DFT results

Within HSE06-D3(BJ)//r²SCAN+rVV10, the reaction Hf(OtBu)4 → Hf(OtBu)3* + OtBu* (Hf(OtBu)4 = tetrakis(tert-butoxo)hafnium) on bare amorphous HfO2 (1.19 nm² cell) (remark: not checked against measurements; one patch of a glass that a learned potential made) is found to have a reaction energy to the adsorbed products, relative to the separated reactants of -3.95 eV.